Formula  Space group  Case  experiment  Functional  Remark  Result
B3N2As  I-4m2  -3.6% uniaxial strain along [001]  -  DSH  -  calculated smallest direct gap 2.050 eV
In2O3  R-3  +2.25% shear strain between [11-20] and [1-100]  unstrained In2O3 (Ia-3): electronic permittivity = 4.5; unstrained In2O3 (cubic, Tl2O3 type, Ia-3): refractive index = 2.08 (at 589.3 nm)  r2SCAN  -  lowest optical phonon at the zone centre (negative if imaginary) 111.5 cm⁻¹; mean electronic relative permittivity 4.254; long-wavelength refractive index (mean over directions) 2.062
NaAg3HfS4  P-43m, No. 215  shear strain of +2.25% between the [001] and [110] directions  -  PBEsol  -  energy relative to the unstrained cell 0.380 meV/atom; shear stress 0.224 GPa
BeCuGaSe3  Cm, No. 8  -  -  PBEsol  -  shear modulus (Hill average) 36.11 GPa; Young's modulus (Hill average) 93.01 GPa; Poisson's ratio (Hill average) 0.288; longitudinal speed of sound in a polycrystal 4.792 km/s; transverse speed of sound in a polycrystal 2.615 km/s
Ti2Ru2C3N  Cmmm  -  -  PBEsol  -  formation energy -0.21 eV per atom
Sr2Sc3InO8  Cm, No. 8  +2.25% (100) biaxial strain, out-of-plane dimension fixed  -  PBEsol  -  lowest optical phonon at the zone centre (negative if imaginary) 69.08 cm⁻¹
ZnAlPS  R3m, No. 160  -  -  r2SCAN  -  formation energy -0.88 eV per atom
BaAlF6  Fm-3m, No. 225  -  -  HSEsol  -  density of states within about 0.2 eV of the Fermi level 1.736 states/eV per atom
Ba2GaSbO6  Fm-3m, No. 225  -  -  HSE06  -  calculated band gap 2.26 eV
ilmenite-type ZnSnO3  R-3, No. 148  -  -  PBEsol  without LO-TO splitting  highest zone-center phonon frequency 607 cm⁻¹
ordered Mg0.2Cd0.8Se0.4Te0.6  R3m, No. 160  at p = 2 GPa  -  HSE06  -  lattice constant a 4.444 Å; lattice constant c 54.44 Å; density 5.429 g/cm³; mean distance to the nearest neighbour 2.695 Å; shortest distance from Se to its first shell of neighbours 2.625 Å; longest distance from Se to its first shell of neighbours 2.677 Å
ordered HfSn0.5Ge0.5O4  I-4m2, No. 119  -  -  r2SCAN+D3(BJ)-ATM  -  hole mass (harmonic mean over directions) 1.585 m_e; highest zone-centre vibration of the computed cell 896.0 cm⁻¹; energy of mixing from HfGeO4 and HfSnO4 in the I41/amd structure 11.37 meV/atom
Sr2AgAs  R-3m, No. 166  -  -  HSE06  -  calculated band gap 0.80 eV
zinc blende LiCl  -  -  LiCl (rock-salt, Fm-3m): density = 2.068 g/cm³ (298 K)  HSE06  -  lattice constant a 5.481 Å; density 1.710 g/cm³; mean distance to the nearest neighbour 2.373 Å
RbMoTeO6  P312  +1% uniaxial strain along [0001]  -  r2SCAN  -  lattice constant a 5.327 Å; lattice constant c 6.243 Å; density 4.383 g/cm³; mean distance to the nearest neighbour 2.064 Å; shortest distance from O to its first shell of neighbours 1.948 Å; longest distance from O to its first shell of neighbours 1.976 Å
K3Zn2F7  I4/mmm, No. 139  (100)-plane biaxial strain: +1.6%  -  HSE06+BSE  -  binding energy of the lowest direct exciton 1.452 eV; energy of the lowest bright exciton 6.530 eV; refractive index at 589 nm with excitons 1.508